formula  symmetry  case  functional  remark  result
bilayer of a-Al₂O₃ on top of a-In₃GaZn₂O₈  -  In atom (bonded to 4 O at 2.06 to 2.35 Å and 1 C at 2.17 Å; bonded to the added C; 0.8 Å into the amorphous In3GaZn2O8 from the interface) at C on O's site with added H (charge +5; 0.7 Å into the amorphous In3GaZn2O8 from the interface) in a stack  r2SCAN ΔSCF on HSE06 geometries  atoms' shifts narrowly missed their lab check; one small model of the interface; includes a wider rearrangement of the stack; an unsure alignment; atoms move off their sites  In 3d CLS vs. mean BE inside defect-free a-In₃GaZn₂O₈ 0.74 eV
bare Al(111)  -  ordered monolayer of the phosphonic acid C11H26NO3P (R-PO(OH)2 → RPO3H* + ½ H2, R = 11-aminoundecyl), 3.63 molecules per nm², 1 per cell  optB88-vdW on rev-vdW-DF2 geometries  not checked against measurements; a thicker slab binds a little more weakly  energy change per molecule on reaction of the gas with the uncoated surface (negative if energy is released) -4.00 eV
an extra Pd atom in amorphous MoN  -  relaxed from the largest voids, mean over sites  RPBE on r2SCAN geometries  the same calculation in r2SCAN missed its lab check; a learned potential made the glass; some hops end in hardly any well; an estimate, as the glass settled further at some sites; the glass settled further at some sites; single hops understate the barrier to diffusion  solution energy at the easiest hop's saddle against bulk Pd 2.25 eV
B substituting for Si at the coincidence interface of tetragonal MoSi₂(110) with N-terminated WC-type TaN(0001)  -  substituting for Si 2.1 Å from the interface plane, one solute atom per 0.71 nm², matched at 4:9 surface cells, rotated by 0.1°, TaN strained by 2.8% and 2.5%  DFT (r2SCAN)  not checked against measurements; an idealized interface, with no sites tried inside the TaN  energy change on moving the solute from a substitutional site in bulk MoSi₂ to the segregation site -0.58 eV
θ-aluminium oxide  #12  Si–N complex (Si_Al–N_O), charge +1, spin 1/2, on the Al site with 4 O at a mean 1.77 Å and the O site with 3 Al at a mean 1.79 Å, about C1 symmetry, nucleus: O with 1 Si at 1.64 Å and 2 Al at 1.97 to 1.98 Å, 2.69 Å from the atom with the most spin  DD-PBE0 on HSE06 geometries  the sign means little, as η is near 1  quadrupolar coupling constant χ of oxygen-17 -3.95 MHz
gas-phase abstraction Rh(EtCp)(cod) + H → Rh(cyclo[C(CHCH3)CHCHCHCH])(cod) + H2  -  cod: 1,5-cyclooctadiene  PW6B95-D3(BJ)//ωB97X-D3(BJ)  the same calculation in ωB97M-V missed its lab check on activation energies  enthalpy of activation at 298 K (doublet pathway, from separated reactants) 5.0 kJ/mol
interstitial In in amorphous Zr₂Al₂O₇  -  charge +2, Fermi level at mid-gap, mean over cells' lowest sites  DD-PBE0 on r2SCAN geometries  not checked against measurements; a learned potential made the glass  dissolution energy with respect to a free In atom -1.19 eV
the gas-phase protolysis Co(CH2CHCH2)(CO)3 + H2O2 → Co(OOH)(CO)3 + CH3CHCH2  -  -  PBE0-D3(BJ)//ωB97X-D3(BJ)  the same calculation in ωB97M-V missed its lab check on activation energies  H(TS) − H(separated reactants) at 298 K on the triplet (S = 1) surface 94.7 kJ/mol
surface reaction CHCHCHCHC* → CHCHC* + C₂H₂* on C54 TiSi₂(131) (Si/Ti termination, a < b < c setting)  -  -  r2SCAN+rVV10//rev-vdW-DF2  the same calculation in rev-vdW-DF2 missed its lab check; the barrier may be too low, as DFT didn't follow the whole path  activation energy (E_a) relative to the adsorbed reactant state 1.17 eV
fluorinated m-HfO₂(-111) slab with 18.3 F atoms per nm² of surface  -  surface Hf atom (bonded to 3 O and 4 F, and to P of the adsorbate; 2.1 Å below the adsorbate-free surface's top heavy atom) beside intact adsorbed PH3, coverage 0.76 per nm²  r2SCAN+rVV10  the surface is metastable, as it has a lower form; a bond of the surface opens  shortest Hf–O bond 1.96 Å; largest bond length d(Hf–O) 2.27 Å; shortest Hf–F bond 2.04 Å; largest bond length d(Hf–F) 2.38 Å; substrate–adsorbate bond distance d(Hf–P) 2.94 Å
amorphous In-Zn oxide (In:Zn = 5:1)  -  In atom (neighbours O at 2.06, 2.12, 2.14, 2.16 and 2.17 Å; nearest metal In at 3.19 Å), defect-free, quenched sample 3  LAK ΔSCF on r2SCAN geometries  not checked against measurements; a learned potential made the glass  In 3d BE shift vs. mean In BE of the defect-free film -0.14 eV
O-covered Ir(100) at a coverage of 27.2 O atoms/nm², starting from the clean surface  -  reaction H2O(g) → O(surface) + H2(g), 1.18 nm² cell  RPBE//r2SCAN+rVV10  r2SCAN+rVV10 missed its lab check; a rebuilt layer, which a real surface needn't reach  average reaction energy from zero to this coverage 1.50 eV
the aqueous cleavage of the Ge-O bond of GeF3-OSiH3 (a cluster model of SiGe's oxide) by HF with H3O⁺  -  3 further explicit waters, etchant at 1 mol/L, its parts already together, associative path  LC-ωPBE-D3(BJ)/SMD//B3LYP-D4  this method missed its lab check; the vibrations don't confirm a saddle  activation free energy at 25 °C (largest rise from the reactants or any earlier minimum) 34.5 kJ/mol; log10 of the reaction rate per bond in 1/s from the Eyring equation at 25 °C with the preassociated etchant complex at 1 M 6.7
amorphous multicomponent oxide with In, Ga and Zn cations in a mole ratio of 1:3:6  -  O atom (bonded to 1 Ga and 3 Zn; 3.58 Å from the defect) at interstitial H (charge +1; as a hydroxyl; nearest metals Zn at 2.5 Å, Ga at 2.7 Å, In at 2.8 Å, Zn at 3.0 Å and Zn at 3.1 Å)  DFT (r2SCAN)  not checked against measurements; a learned potential made the glass; without the cell's charged background, about 0.2 eV higher per unit of positive charge; with the core hole its sign may differ  initial-state O 1s core-level binding energy shift relative to the O average in the defect-free film 0.08 eV; initial-state O 1s core-level binding energy shift relative to the same atom in the defect-free structure -0.28 eV
*CH₃CH₂OH → *CH₃CHOH + *H on Ru(0001) predosed with chlorine to 5.9 atoms nm⁻²  -  1.02 nm² cell  harmonic transition-state theory on rev-vdW-DF2  this method missed its lab check on clean surfaces' barriers  lg(k_fwd/s⁻¹) at 200 °C 3.7; lg(k_fwd/s⁻¹) at 300 °C 5.1; lg(k_fwd/s⁻¹) at 400 °C 6.1; 300 °C reverse rate constant per site at unit coverages, log10(k/s⁻¹) 8.0
molybdenum mononitride (MoN)  #62  Cl bound to the Mo vacancy  RPBE on rescaled r2SCAN geometries  not checked against measurements; the small cell strains the interstitial, raising its energy  log₁₀(N_vac/N_host) for a trapped Cl fraction of 0.5 at T = 100 °C -26.3; log₁₀(N_vac/N_host) for a trapped Cl fraction of 0.5 at T = 400 °C -14.8; log₁₀(N_vac/N_host) for a trapped Cl fraction of 0.5 at T = 800 °C -9.4
cubic yttrium(III) oxide  #206  Zr–Zr complex (Zr_Y–Zr_Y), charge -1, spin 1/2, on the Y site with 6 O at a mean 2.28 Å and the Y site with 6 O at a mean 2.28 Å, about C1 symmetry, nucleus: O with 1 Zr at 2.17 Å and 3 Y at 2.26 to 2.31 Å, 2.17 Å from the atom with the most spin  hybrid DFT (HSE06)  -  a_iso(¹⁷O) -6.51 MHz; ¹⁷O dipolar hyperfine coupling T (A∥ = a_iso + 2T) -3.57 MHz; quadrupolar coupling constant χ of oxygen-17 -1.05 MHz; η_Q 0.30; net spin within the atom's Voronoi cell 0.057 electrons; local s-channel spin population (PAW-sphere projection) 0.001 electrons
calcium difluoride (CaF₂)  #225  Bi incorporated on the Ca sublattice (Bi_Ca)  DFT (r2SCAN)  -  shortest Bi–F bond length, q = -3 2.40 Å; displacement of Bi from the lattice site in charge state -3 0.90 Å
interstitial oxygen close to the interface of SiO₂ with the (11-20) face of 4H-SiC  -  0.6 Å into the amorphous SiO2 from interface 1, bonded to 2 Si at charge +2, bonded to 2 Si at charge -2  TASK  one site in one model; shallow levels aren't counted; its rebonding leaves an atom further out short of a bond; the defect moves or rebonds away from this site; its depth differs with its charge  most stable defect charge state at the valence-band edge of 4H-SiC 2 e; equilibrium defect charge with E_F aligned to the bottom of the conduction band of 4H-SiC -2 e
cobalt monosilicide (CoSi)  #198  unsupported (110) film with a thickness of 1.86 nm, made, 36 atomic layers, both faces Si-terminated and cut 0.58 Å above the next Co/Si layer  DFT (r2SCAN)  magnetic here, unlike the bulk, perhaps spuriously; functionals differ widely on its moments  maximum atomic magnetic moment 1.04 μ_B; lowest site magnetic moment (largest moment taken as positive) -0.04 μ_B; net magnetic moment per 48-atom cell (sum of atomic moments) 5.28 μ_B
the reaction TaH2Cp2* → TaH2(Cp)* + (Cp)* on N-terminated ε-TaN(10-11)  -  -  harmonic transition-state theory on rev-vdW-DF2  this method missed its lab check on barriers; an adsorbate's ring lies on the surface, and has nearly left its metal  lg(k_fwd/s⁻¹) at 200 °C 8.8; lg(k_fwd/s⁻¹) at 300 °C 9.6; lg(k_fwd/s⁻¹) at 400 °C 10.2
monoclinic zirconium oxide  #14  Hf–Cl complex (Hf_Zr–Cl_O), charge 0, spin 1/2, on the O site with 3 Zr at a mean 2.09 Å, about C1 symmetry, nucleus: O with 4 Zr at 2.10 to 2.30 Å, 2.1 Å from the atom with the most spin  hybrid DFT (HSE06)  -  principal component of A(¹⁷O) with the smallest absolute value 7.00 MHz; ¹⁷O A-tensor eigenvalue of intermediate magnitude 9.79 MHz; oxygen-17 hyperfine interaction tensor eigenvalue farthest from zero -11.6 MHz; core spin-polarisation contribution to A_iso(¹⁷O) 2.98 MHz
hydroxylated α-cristobalite SiO₂(101) (single silanols, 4.9 OH/nm²)  -  band of the O-H stretch of hydrogen-bonded OH bonded to Si (one mode per cell) at the reacting site after the step O-H* + HfCl4 → O-HfCl3* + HCl, 1.6 nm² cell  rev-vdW-DF2  the product may have lower forms  d_avg of the bonds involved in the stretching mode 0.981 Å
Si–Si bond cleavage by aqueous NH₂O⁻ at the (111)-like Si(OH)-Si corner site of the H-terminated Si10 cage cluster  -  3 further explicit waters, etchant at 1 mol/L, associative path  r2SCAN-D4/SMD//B3LYP-D4  this method missed its lab check  free energy of the pre-reaction complex with respect to the isolated reactants at 25 °C -28.8 kJ/mol; activation free energy ΔG‡ from the isolated reactants to TS1 at 25 °C (H transfer with formation of the Si-O bond) 6.1 kJ/mol; Gibbs free energy at 25 °C of adduct intermediate Int1 referenced to the infinitely separated reactants -7.3 kJ/mol; Gibbs free energy of the second intermediate (bond cleaved, new group on the central atom) relative to the separated reactants at 25 °C -0.5 kJ/mol; free energy of the H-transfer transition state TS3 relative to the isolated reactants at 25 °C 6.6 kJ/mol; G_rel of the product complex (25 °C, reference: infinitely separated reactants) -74.2 kJ/mol
hexagonal gallium mononitride  -  Mn–Ca complex (Mn_Ga–Ca_Ga), charge +1, spin 1, about Cs symmetry, nucleus: Ca with 4 N at 2.21 to 2.29 Å, part of the defect, 3.18 Å from the atom with the most spin  DD-PBE0 on HSE06 geometries  the isotropic part lacks core polarization  isotropic ⁴³Ca hyperfine coupling a -1.66 MHz; anisotropic ⁴³Ca hyperfine constant b (A∥ = a + 2b) -0.17 MHz
initially bare rutile GeO2(110), after adsorbing 3.7 HCl per nm²  -  1.07 nm² cell  r2SCAN+rVV10  sensitive to the slab's thickness  change in vacuum level on surface modification, aligned to the potential in the slab interior -0.26 eV
4H-carborundum  -  Be–Be complex (Be_Si–Be_Si), 4H polytype, charge -1, spin 1/2, on the hexagonal site of Si and the hexagonal site of Si, about C1 symmetry, nucleus: Si with 4 C at 1.86 to 1.90 Å, 1.86 Å from the atom with the most spin  hybrid DFT (HSE06)  the isotropic part lacks core polarization  isotropic part of the ²⁹Si hyperfine tensor 25.3 MHz; b(²⁹Si) (A∥ = a + 2b) 0.83 MHz
bilayer of GaSe-type Ga2SeTe (Se-Ga-Ga-Te from the bottom) on GaSe-type Ga2SeTe (Te-Ga-Ga-Se from the bottom) in AbbA AccA stacking  -  sites lettered from the bottom, anions in capitals  HSE06-D3(BJ) on r2SCAN+rVV10 geometries  not checked against measurements; sensitive to the layer spacing, which this method didn't relax  energy difference from the AbbA BaaB stacking 115.47 meV per unit cell
(0001) surface of β-Si₃N₄ covered with NH₂ (6.0 nm⁻²) and NH (6.0 nm⁻²)  -  reaction N-ZrCl(NH2)2* + NH3 → N-Zr(NH2)3* + HCl (co-reactant's ligand exchange; following N-H* + ZrCl4 → N-ZrCl3* + HCl and then N-ZrCl3* + NH3 → N-ZrCl2(NH2)* + HCl and then N-ZrCl2(NH2)* + NH3 → N-ZrCl(NH2)2* + HCl; the grafted Zr is bonded to one N and three NH2 of the surface), 1.50 nm² cell  transition-state theory on r2SCAN+rVV10  this method missed its lab check on barriers; the products lie above the transition state  log10 k for the surface reaction of the adsorbed reactant (k in s⁻¹, 300 °C) 5.2; log10 k for the surface reaction of the adsorbed reactant (k in s⁻¹, 400 °C) 6.2
gaseous Ru(acac)3  -  name: tris(acetylacetonato)ruthenium  binary-encounter-Bethe (BEB) theory on Hartree-Fock orbitals with an ωB97M-V threshold  not checked against measurements  k_iz (Maxwellian, T_e = 2 eV) 1.2e-15 m³/s; k_iz (Maxwellian, T_e = 3 eV) 8.5e-15 m³/s
near-interface H_i at the GaN(0001)/Al₂SiO₅ interface  -  2.5 Å into the amorphous Al2SiO5 from interface 1, the Ga face, (0001), of GaN against Al2SiO5, bonded to 1 O at charge +1, bonded to 1 Al + 1 Si at charge -1  TASK  one site in one model; includes a wider rearrangement of the stack; the same calculation in HSE06 missed its lab check  Fermi level position above the GaN VBM where the stable charge state changes between +1 and -1 2.74 eV
reactant complex of the gas-phase ligand exchange Al(CH3)2Cl + Al(N(CH3)2)3 → Al(N(CH3)2)(CH3)Cl + Al(N(CH3)2)2(CH3)  -  singlet  r2SCAN-D4//ωB97X-D3(BJ)  not checked against measurements  H(298 K) − ΣH(free reactants, 298 K) -176.3 kJ/mol